Crystal & Space group & System & Functional & Result \\
\hline
ScSiSe3 & R-3, No. 148 & two-dimensional crystal, 1L & HSE12 & computed lowest direct bandgap 2.551 eV; harmonic mean of the directional hole effective masses 0.296 m_0 \\
NaC & Immm & - & HLE17 & computed lowest direct bandgap 4.836 eV \\